Computed values

According to r2SCAN meta-GGA, the (100) facet of LaRu2GeP (I4mm, no. 107) (4.1 Å film) has a surface energy of 1.8 J/m2.